Calculated properties

With r2SCAN meta-GGA, we obtain for Sc3RhN [#63] a density of states at the Fermi level of 0.40 per eV per atom and an unrenormalised electronic heat capacity coefficient of 4.75 mJ/(mol K²). Calculations on a substitutional yttrium dopant in germanium-I (Δμ at the growth limit of lowest defect ΔHf) with r2SCAN with HSE06 band edges (remark: further charges may be stable) yield a charge-state +1 formation energy (EF at the VB maximum) of 3.51 eV.